ZnSiF6 (R-3), temperature: 300
functional: r2SCAN
lattice contribution to the c-axis thermal conductivity at 300 K from Boltzmann transport theory at the r2SCAN level: 6.12 W m-1 K-1

VPt2O6 (P2/m)
functional: r²SCAN+U
magnetization M: 0.00 μB/atom

ordered CuGa0.5Al0.5Se2 (I-4)
functional: HSE06
calculated bandgap: 1.78 eV
lab value: CuGa0.5Al0.5Se2 (alloy): band gap 2.21 eV (single crystal, 10 K, from A exciton series, wavelength-modulated reflectivity)

Zn2SrP2 (P-3m1), temperature: 300, mass of: Sr, mass: 40.1
functional: Boltzmann equation in PET-MAD, on a structure that the potential relaxed and DFT didn't, with Sr's mass set to 40.1
average lattice thermal conductivity at 300 K from the Boltzmann transport equation (machine-learned potential, mass of one element changed): 6.68 W m-1 K-1
lattice thermal conductivity along the most conductive direction at 300 K from the Boltzmann transport equation (machine-learned potential, atomic mass of one element changed): 7.22 W m-1 K-1
lattice thermal conductivity along the least conductive direction at 300 K (BTE, machine-learned potential, atomic mass of one element changed): 5.61 W m-1 K-1
ratio of κph along the most conductive direction to that along the least conductive at 300 K with one element assigned a different mass (Boltzmann transport, ML force field): 1.29
isotopically pure κ_lat at 300 K (orientational average, phonon BTE, machine-learned force field, mass substitution on one element): 6.92 W m-1 K-1
average phonon linewidth-to-frequency ratio at 300 K from the Boltzmann transport equation using a machine-learned potential with the mass of one element altered: 2.03 %

ZnCo3S4 (P-4m2)
functional: r2SCAN
site magnetic moment (max.): 2.21 μ_B
magnetic polarization J: 0.00 T
energy of the lowest non-ferromagnetic order relative to the ferromagnetic state: -187 meV per magnetic atom

In3GdO6 (Ia-3)
functional: r2SCAN
shear elastic modulus: 58 GPa
tensile modulus: 154 GPa

PtNiMg2Ca8 (P422)
functional: r2SCAN
intermediate-to-maximum principal plasma frequency ratio: 0.90
fraction of incident solar radiation absorbed by a flat surface: 28 %
visible light transmittance of a film 10 nm thick: 55 %
negative of the ratio of the real to the imaginary part of the permittivity at 633 nm: 1.45
reflectivity R(λ = 633 nm): 72 %
polarised reflectance contrast ΔR at 633 nm: 9 points

NiAs-type TiSe(21-30) slab (P63/mmc)
functional: r²SCAN+D4
surface formation energy: 1.11 J m-2

B3As2P (I-4m2)
functional: HSE06
formation enthalpy: -0.22 eV atom⁻¹

Mg3Y4Li (Pmmm)
functional: r²SCAN+rVV10, from the Fermi surface
average plasma frequency: 3.11 eV

AlCuSi2P4 (Pc)
functional: HSE06
formation enthalpy: -0.39 eV atom⁻¹

PdSe (P42/m)
functional: r2SCAN
calculated bandgap: 0.00 eV
lab value: band gap 0.2 eV (B34, polycrystal, thermal gap, n-type)

chalcopyrite BeSiAs2, temperature: 300, mass of: Si, mass: 72.6
functional: Boltzmann equation in r²SCAN, with Si's mass set to 72.6
average lattice thermal conductivity at 300 K (BTE, r2SCAN) with the atomic mass of one element changed: 58.57 W m-1 K-1
largest principal value of the r2SCAN BTE lattice thermal conductivity tensor at 300 K with the mass of one element artificially altered: 59.10 W m-1 K-1
lattice thermal conductivity along the least conductive direction at 300 K (BTE, r2SCAN, one element's atomic mass modified): 57.51 W m-1 K-1
ratio of κph along the most conductive direction to that along the least conductive at 300 K with one element assigned a different mass (Boltzmann transport, r²SCAN meta-GGA): 1.03
orientationally averaged lattice thermal conductivity κl at 300 K with monoisotopic elements and mass substitution on one species (Peierls–Boltzmann equation, r2SCAN): 59.81 W m-1 K-1
mean phonon Γ/ω at 300 K (r2SCAN BTE, atomic mass of one species altered): 0.25 %

TaCuSr2O6 (I4/m)
functional: r²SCAN+U
site magnetic moment (max.): 1.03 μ_B
magnetic polarization J: 0.00 T
energy of the lowest non-ferromagnetic order relative to the ferromagnetic state: -85.5 meV per magnetic atom

MgKCsBr2Cl2 (Pmc21)
functional: r2SCAN
formation enthalpy: -2.04 eV atom⁻¹

Ba4As2Se (I-42d), temperature: 600, bands: hse06, carriers: holes, doping: 19
functional: strained cells' stresses (r²SCAN+rVV10)
longitudinal modulus used as AMSET input: 63 GPa

(NH4)2Pb2BiTe3F3 (R3m)
functional: optB86b-vdW
atomic volume: 17.6 Å^3/atom

Al4LaSb5 (P3m1)
functional: r2SCAN
formation enthalpy: -0.40 eV atom⁻¹

GeOsS (Pmn21)
functional: r²SCAN+rVV10
compression modulus: 176 GPa

IrReSi3 (Pbcn), temperature: 300, mass of: Ir, mass: 102.9
functional: Boltzmann equation in r²SCAN, with Ir's mass set to 102.9
average lattice thermal conductivity at 300 K (BTE, r2SCAN) with the atomic mass of one element changed: 6.37 W m-1 K-1
largest principal value of the r2SCAN BTE lattice thermal conductivity tensor at 300 K with the mass of one element artificially altered: 7.59 W m-1 K-1
lattice thermal conductivity along the least conductive direction at 300 K (BTE, r2SCAN, one element's atomic mass modified): 5.49 W m-1 K-1
ratio of κph along the most conductive direction to that along the least conductive at 300 K with one element assigned a different mass (Boltzmann transport, r²SCAN meta-GGA): 1.38
orientationally averaged lattice thermal conductivity κl at 300 K with monoisotopic elements and mass substitution on one species (Peierls–Boltzmann equation, r2SCAN): 6.42 W m-1 K-1
mean phonon Γ/ω at 300 K (r2SCAN BTE, atomic mass of one species altered): 1.50 %

CAsOF7 (Cm)
functional: a learned potential, harmonic, on a structure that the potential relaxed and DFT didn't
minimum optical mode frequency at Γ from a machine-learning force field (MLFF, imaginary modes negative): 54 cm^-1
highest Γ-point phonon frequency without LO-TO splitting (machine-learning potential): 1810 cm^-1
lowest vibrational wavenumber among modes that double the unit cell (machine-learned force field, negative when imaginary): 14 cm^-1
highest phonon frequency from a machine-learned interatomic potential: 1853 cm^-1

PbP2S6 (Fdd2)
functional: r2SCAN
r2SCAN electronic dielectric constant: 5.98

Sn2In5ZnO12 (I212121)
functional: r2SCAN
formation enthalpy: -1.77 eV atom⁻¹

Be31ZnO32 (P3m1)
functional: r2SCAN
shear elastic modulus: 156 GPa
tensile modulus: 378 GPa

Ga4W2Ge (P4/mbm)
functional: r²SCAN+rVV10
atomic volume: 15.9 Å^3/atom

beta-RuP4 (P-1)
functional: HSE06
calculated bandgap: 1.92 eV
lab value: band gap 0.64 eV (h, triclinic, powder, 400 to 550 K, thermal gap, twice the resistivity activation energy, resistivity vs temperature)

Ag4Mg2Ac (I4/mmm)
functional: r2SCAN
formation enthalpy: -0.27 eV atom⁻¹

Re3ON (P-3m1)
functional: r2SCAN
atomic volume: 11.8 Å^3/atom

AsSe (P21/c)
functional: r²SCAN+rVV10
shear elastic modulus: 8 GPa
tensile modulus: 22 GPa
lab value: AsSe (amorphous): Young's modulus 12.96 GPa

HfScN2 (Pmmn)
functional: r2SCAN
density: 9.13 g/cm³
signed distance to the hull of all other phases (positive above): 7 meV atom⁻¹
atomisation energy per atom: 7.13 eV atom⁻¹
density of states at the Fermi energy: 0.21 per eV per atom

VPbO3 (P21/m)
functional: r²SCAN+U
remark: the magnetic order is undecided
magnetization M: 0.20 μB/atom

Cs2PbGe (I-42d)
functional: r2SCAN
atomic volume: 43.9 Å^3/atom